crystal, space group, system, functional, remark, result
an O vacancy with added NH near the interface of amorphous HfO2 on amorphous InGa3Zn2O8, -, 0.2 Å into the amorphous HfO2 from interface 1, HISS, one site in one model; shallow levels aren't counted; the passivant doesn't stay bonded at the defect; includes a wider rearrangement of the stack, "energetically favored charge state with the Fermi level at the top of the valence band of amorphous InGa3Zn2O8 4 e; equilibrium defect charge in the n-type limit, EF = EC of amorphous InGa3Zn2O8 0.00 e"
zinc-blende InP, -, "aluminum–vacancy pair moving on the indium sublattice, path: the lowest for long-range travel, charge -3", DFT-HSE06, -, Em 2.21 eV
an isolated pair of neutral Mg and Lu atoms, -, "lowest electronic state found, head-on collision, by centre-of-mass energy", scalar-relativistic Hartree-Fock, not checked against measurements, closest-approach distance at 1000 eV 0.534 Å; closest-approach distance at 3000 eV 0.3675 Å
pristine surface of amorphous InGaZnO4, -, "C atom (bonded to 3 H and N; one of 8 alike) of intact adsorbed Zr(NMe2)4, adsorbed at a surface density of 0.86 × 10¹⁴ per cm²", PBEsol ΔSCF on r²SCAN+rVV10 geometries, "its lab check passed, but had no case like this; one small patch, and a learned potential made the glass; partly dissociated, with a bond stretched by over 18%", "C 1s BE (vs. E_vac of the adsorbate-free surface, one-point calibration to experiment) 291.17 eV"
rutile GeO2, P42/mnm, "point defect Cu_Ge, charge -1, spin 1, about D2h symmetry", DD-PBE0 on HSE06 geometries, -, N↑ − N↓ summed over all Cu atoms 1.14 electrons; N↑ − N↓ summed over all Ge atoms 0.01 electrons; N↑ − N↓ summed over all O atoms 0.85 electrons
β-Si3N4(10-10) with mixed NH2 (4.5 per nm²) and NH (4.5 per nm²) termination, -, "reaction NH2* + H2S → SH* + NH3 (surface group's replacement), slab model with a 1.32 nm² lateral cell", transition-state theory on r²SCAN+rVV10, not checked against measurements, "log rate (base 10, s⁻¹ per free site) with the gas at 1 Torr as the initial state, at 100 °C -7.1; log rate (base 10, s⁻¹ per free site) with the gas at 1 Torr as the initial state, at 200 °C -5.3; log rate (base 10, s⁻¹ per free site) with the gas at 1 Torr as the initial state, at 300 °C -4.1; log rate (base 10, s⁻¹ per free site) with the gas at 1 Torr as the initial state, at 400 °C -3.2; log10 k (s⁻¹) for barrier crossing starting from an intermediate, 100 °C -1.8; log10 k (s⁻¹) for barrier crossing starting from an intermediate, 200 °C 1.1"
w-Al0.67Sc0.33N:In with In at 12.5% of cation sites, -, "no applied stress, one SQS realization with cell contents Al26Sc16In6N48, uniformly poled (one domain)", DFT-r2SCAN, not checked against measurements, C11 289 GPa; C12 142 GPa; C13 125 GPa; C33 211 GPa; C44 91 GPa
gas-phase reaction AlH2(OH) → AlH + H2O, -, -, transition-state theory on PBE0-D3(BJ), not checked against measurements, log10 k∞ (s⁻¹) at 200 °C -18.8; log10 k∞ (s⁻¹) at 300 °C -13.1; log10 k∞ (s⁻¹) at 400 °C -9.1
the reaction CH3CH* → CH3* + CH* on Si-terminated C49-TiSi2(021) (axes a < c < b), -, -, RPBE//rev-vdW-DF2, -, energy barrier for the surface reaction from the adsorbed initial state 1.79 eV
Si(100)-(2×1):H with one H per dimer atom, -, "reaction [C4H9O3P]H* + Hf(NMe2)4 → [C4H9O3P]Hf(NMe2)3* + HNMe2 (Hf(NMe2)4 = tetrakis(dimethylamido)hafnium) at a full inhibitor layer of butylphosphonic acid (bound by BuPO3H2 + H* → PC4H10O3* + H2; 5.1 per nm²), A = 1.18 nm², P = 10 Pa", transition-state theory on r²SCAN+rVV10, "not checked against measurements; from a constrained structure, not a true saddle; with estimated vibrations", "activation energy of the reaction from the adsorbed state, from the local Arrhenius slope at 250 °C 4.27 eV; log10 of the prefactor of the reaction from the adsorbed state in s⁻¹ at 250 °C 9.9; decadic logarithm of the rate coefficient in s⁻¹ for reaction out of the adsorbed state at 250 °C -31.2; log10 of the reactive sticking coefficient at 250 °C -43.2"
gas-phase dissociative electron attachment e⁻ + ZrCl3(StBu) → ZrCl3⁻ + StBu, -, -, r²SCAN-D4//ωB97X-D3(BJ), not checked against measurements; a ground state's spin is unsure, thermochemical threshold Eth(0 K) 2.33 eV
gas-phase dissociative ionization e⁻ + SiF2(OMe) → SiF(OMe) + F⁺ + 2 e⁻, -, -, B2GP-PLYP-D3(BJ)//ωB97X-D3(BJ), not checked against measurements, thermochemical threshold Eth(0 K) 21.86 eV
baddeleyite-type HfO2, -, "point defect Ti_i, defect charge of +4", DFT-r2SCAN, -, atoms-in-molecules (AIM) charge of one oxygen atom 1.8 Å from the defect's center -1.23 e; average partial charge from Bader analysis of 3 oxygen atoms 1.9 Å away from the defect center -1.27 e; atoms-in-molecules (AIM) charge of one oxygen atom 2.0 Å from the defect's center -1.29 e; atoms-in-molecules (AIM) charge of one hafnium atom 2.6 Å from the defect's center 2.54 e; atoms-in-molecules (AIM) charge of one hafnium atom 2.8 Å from the defect's center 2.60 e; atoms-in-molecules (AIM) charge of one oxygen atom 2.9 Å from the defect's center -1.36 e
amorphous InGaZnO_x (In/Ga/Zn molar ratio 1/1/4), -, "O atom (bonded to 1 In, 1 Ga and 2 Zn; to 1 In, 1 Ga and 1 Zn without the defect; 3.53 Å from the defect) at interstitial H (charge -1; as a hydroxyl; nearest metals Ga at 2.5 Å, Zn at 2.7 Å, In at 2.8 Å, Ga at 3.4 Å and Zn at 3.6 Å)", LAK on r²SCAN geometries, "such values missed their lab check; a learned potential made the glass; metals trap two of the electrons, and in HSE06 such forms are almost never as stable as charge +1; includes a lasting rearrangement of the glass; the sign means little, as η is near 1", ¹⁷O quadrupole coupling constant (C_Q) -2.61 MHz
RuAl, Pm-3m, "free-standing 2.95 nm thick (110) film, 14 atomic layers, with 7.9 F atoms/nm² adsorbed in an ordered layer on the top face, 300 K, current along [001]", RPBE on rescaled r²SCAN geometries, not checked against measurements; functionals differ widely on its moments, width-normalized ballistic conductance 44.2 G₀/nm; area-normalized ballistic conductance 1.15 ×10¹⁵ S/m²; per-area ballistic conductance ratio (G/A)/(G/A)_bulk 0.924; σ/σ_bulk in the constant relaxation time approximation with τ = τ_bulk 0.756; ballistic conductance ratio G/G_clean (same crystallographic direction) 0.979
substitutional F at the O site in a-InGaZnO with In:Ga:Zn = 2:2:1, -, "site: O, original bonds: In 2.10/2.11/2.16/2.65 Å, Fermi level: CBM, reference states: ½F2 and ½O2", HSE06 (relaxed in HSE06), a learned potential made the glass; not checked against measurements; one site in one model; includes a lasting rearrangement of the glass, formation energy of the defect in the +1 charge state -0.83 eV; formation energy of the defect in the -1 charge state -0.27 eV
amorphous Al2O3 surface bearing 7.2 OH groups per nm², -, "reaction [C4H10O3P]* + Ru(tmm)(CO)3 → [C4H10O3P]Ru(tmm)(CO)2* + CO (Ru(tmm)(CO)3 = tricarbonyl(trimethylenemethane)ruthenium) at a full inhibitor layer of butylphosphonic acid (bound by BuPO3H2 + OH* → PC4H10O3* + H2O; 5.4 per nm²), 1.11 nm² of surface per supercell", rev-vdW-DF2//r²SCAN+rVV10, "not checked against measurements; from a constrained structure, not a true saddle; one patch of a glass that a learned potential made; the reference layer relaxed to a lower form; the slab has a lower form", apparent barrier (transition state vs. separated reactants) 3.44 eV; surface reaction barrier starting from the adsorbed state 3.94 eV
4H-SiC, -, "V_C-H_i, 4H polytype, charge +3, on the C site with 4 Si at 1.89 Å, atom: C with 4 Si at 1.82 to 1.94 Å, 3.1 Å from the defect", DFT-r2SCAN, the vacancy's electrons may be shared out unevenly, net Bader charge on C in the ground state -2.69 e; C Bader charge variation ΔQ with respect to the perfect lattice 0.04 e
W(NtBu)2(NMe2)2 adsorbed on bare anatase TiO2(101), -, "non-dissociative adsorption, θ = 0.52 nm⁻²", r²SCAN+rVV10, -, shortest bond length between an N atom of the adsorbate and an Ti atom of the surface 2.19 Å; shortest bond length between an W atom of the adsorbate and an O atom of the surface 2.06 Å; largest change in W-N bond length on adsorption 0.286 Å; largest change in C-N bond length on adsorption 0.037 Å; largest change in C-H bond length on adsorption -0.012 Å
zinc-blende GaAs, F-43m, "point defect As_Ga, overall spin moment 1 μB when the defect charge is +1, 0 μB when it is 0", HISS, this level is far from its measurements; such values missed their lab check, emission linewidth at 0 K for electron capture by the +1 charge state 0.13 eV; PL band width W(0 K) for hole capture by the 0 state 0.12 eV
amorphous silicon oxyfluoride (SiOF) whose F atomic fraction is 7% (represented by Si36F8O68), -, "one HF molecule, at the saddle point of the hop through one cell's limiting aperture, a ring window of 8 Si and 8 O atoms, centered 2.23 Å from the closest atom of the undeformed glass, nearest contact H–O 1.76 Å", r²SCAN+rVV10, the glass is a bond-switching model, "guest harm. vib. freq. (highest, glass fixed) 3750 cm^-1; 2nd highest harmonic vibrational wavenumber of the guest in the rigid glass 640 cm^-1; rigid-host harmonic frequency ω of guest mode 3 (in descending order of frequency) 550 cm^-1; harmonic vibrational frequency of the guest's 4th highest mode with the glass atoms frozen 230 cm^-1; harmonic vibrational frequency of the guest's 5th highest mode with the glass atoms frozen 150 cm^-1"
•Si≡N3 defect near the interface of Si3N4 on polar-face GaN, -, "5.1 Å into the amorphous Si3N4 from interface 2, the N face, (000-1), of GaN against Si3N4, total charge 0, reaction: Si-H → bare Si + H on a nearby anion", HISS, "one path at one site in one model; more than one step, with one saddle converged; not checked against measurements", ΔE‡ (forward) 2.32 eV; reverse activation energy 0.73 eV
"Me-amd loss from adsorbed Al(Me-amd)Cl2, giving AlCl2* + Me-amd*, on Al/Ir-terminated IrAl(110)", -, "Me-amd: N,N'-dimethylacetamidinate", harmonic transition-state theory on rev-vdW-DF2, this method missed its lab check on barriers, log10(kf/s⁻¹) at 200 °C 11.7; log10(kf/s⁻¹) at 300 °C 11.9; log10(kf/s⁻¹) at 400 °C 12.1; log10 of the probability of reaction per surface impingement from the gas at 300 °C 0.0
isolated neutral Mg–Mo atom pair, -, "lowest-lying state found, measured from the free-atom dissociation limit", scalar-relativistic Hartree-Fock, not checked against measurements, two-body interaction energy at 1.8 Å separation 6.588 eV; two-body interaction energy at 2 Å separation 3.646 eV; two-body interaction energy at 2.2 Å separation 2.002 eV; two-body interaction energy at 2.4 Å separation 1.055 eV; two-body interaction energy at 2.6 Å separation 0.519 eV; two-body interaction energy at 2.8 Å separation 0.229 eV